When Ir on the Ta site in anosovite-type tantalum(V) nitride (site 8f (6 × N, mean bond length 2.09 Å)) is calculated with HSE (remark: spin-orbit coupling matters here, and is left out; less sure for a partly filled d or f shell; a charge may not be stable; an unsure finite-size correction), the transition level above valence band (+6/+5) is 0.11 eV and the transition level below conduction band (+6/+5) is 2.16 eV. We ran HSE06-D3(BJ)//r2SCAN+rVV10 on the etch step (*O)SiF3 + HF(g) + NH3(g) → *OH + NH3(g) + SiF4(g) (HF breaking the last Si-O back bond, with NH3 as the proton's relay; once the site has reacted with 2 HF) on amorphous SiO2 with 1.4 free OH per nm² (at the Si that starts bonded to F at 1.56, F at 1.57, F at 1.58 and O at 1.59 Å, whose 1.59 Å bond breaks, 1.45 nm² cell) (remark: r2SCAN+rVV10 missed its lab check on barriers; a barrierless path may exist; a higher saddle may lie on the way; one patch of a glass that a learned potential made; one site of one small amorphous model; the product is barely a minimum; the saddle covers only a later part of the step; the saddle covers only part of the step; the surface is metastable, as it has a lower form) and found that its reverse barrier (from the adsorbed products) is 0.02 eV. We ran r2SCAN+rVV10 on wurtzite GaN with Li on 8.33% of the cation sites and Zr on 16.7% of the cation sites (stress-free, one quasi-random Ga36Zr8Li4N48 cell) (remark: not checked against measurements) and found that its longitudinal sound speed along c at open circuit is 6.94 km/s. We ran optB88-vdW on rev-vdW-DF2 geometries on an ordered monolayer of the thiol C4H10S (R-SH → RS* + ½ H2, R = butyl) on clean NiAl(110) (remark: not checked against measurements; a small difference, which magnifies errors) and found that its reaction energy per added molecule (on going from 3.46 to 4.33 per nm², negative if favourable) is -1.9 eV. When the band of the Al-C stretch of CH3 bonded to Al and Ru (mixed with the Al-O stretch of O bonded to Al and three Ru; the higher in wavenumber of 2 such; one mode per cell) at the reacting site after the step AlMe3 → AlMe2* + Me* on Ru(0001), with a quarter layer of O in hcp hollows (2×2) (supercell cross-section 1.0 nm²) is calculated with rev-vdW-DF2 (remark: not checked against measurements; the product may have lower forms), the infrared intensity (per cell, field normal to the surface) is 3.7 km/mol. We ran r2SCAN+rVV10 on a gain peak (mostly the O-H stretch of weakly hydrogen-bonded OH bonded to two Al; the 3rd highest in wavenumber of 3 such) in the infrared difference spectrum (after less before, reacting groups only, field normal to the surface, 20 cm-1 line width) of the step Ru(dmbd)(CO)3 → Ru(dmbd)(CO)2* + CO (dmbd = 2,3-dimethylbutadiene) on hydroxylated α-Al2O3(0001), with 15.3 bridging OH per nm² (1.4 nm² cell) (remark: not checked against measurements; the product may have lower forms) and found that its infrared intensity gained (per cell, as that of one line of the same height) is 150 km/mol. When an O vacancy with added N near the interface of amorphous Al2O3 on bixbyite In2O3(001) (1.2 Å into the amorphous Al2O3 from interface 1) is calculated with HISS (remark: one site in one model; shallow levels aren't counted; the passivant doesn't stay bonded at the defect; includes a wider rearrangement of the stack; a more oxidized form may be more stable), the stable charge with the Fermi level at the VBM of bixbyite In2O3 is 5 e. We ran r2SCAN+rVV10 on the etch step (*Ge)3GeBr + Br(g) → (*Ge)2GeBr2 + *Ge• (Br• breaking the Ge-Ge back bond) on Ge(111), with one H on each top Ge atom (1.25 nm² cell) (remark: not checked against measurements; its electronic state is in doubt; without the halogen atom's spin-orbit coupling) and found that its reaction energy (from the separated reactants to the product) is -0.65 eV. We ran r²SCAN on Mg on the Ga site next to an interstitial H atom in gallium arsenide (charge 0, Cs symmetry, local vibrational mode: the 3rd highest of 5, shared by the defect's Mg and H) (remark: the cell may be too small) and found that its harmonic wavenumber is 401 cm-1, its harmonic wavenumber (64-site cell, one k-point) is 418 cm-1, its harmonic wavenumber (D in place of the defect's H) is 385 cm-1 and its harmonic wavenumber (²⁶Mg in place of ²⁴Mg at the defect's Mg) is 393 cm-1. When ZrO2:Tb (Pca2₁, 6.25% cation-site substitution, 1.56% of O sites vacant for charge balance) (unstressed, a single quasi-random Zr30Tb2O63 supercell, uniform P reversal in which polar and spacer layers trade places) is calculated with LDA (remark: not checked against measurements), the switching barrier is 17.3 meV per formula unit, the energy of the reversed state relative to the start, with the dopants left in place is 8.5 meV per formula unit and the spontaneous polarization (half the charge switched along c) is 49.9 μC/cm². We ran DD-r2SCAN on Sn on the Hf site next to Y on the Hf site in monoclinic hafnia (most stable configuration of each charge state) (remark: the supercell may bias an open shell's anisotropy; not checked against measurements) and found that its lowest principal value of the elastic dipole (positive if it expands the crystal) (charge 0) is 6.1 eV, its middle principal value of the elastic dipole (positive if it expands the crystal) (charge 0) is 13.9 eV and its highest principal value of the elastic dipole (positive if it expands the crystal) (charge 0) is 17.3 eV. We ran HSE on As on the O site in PZT 50/50 (R3m) (9b site bonded to 1 Zr, 1 Ti and 1 Pb, average bond length 2.19 Å) and found that its distance from the As atom to its nearest neighbour, O (charge +7) is 1.69 Å and its displacement of the As atom from the lattice site (charge +7) is 2.74 Å.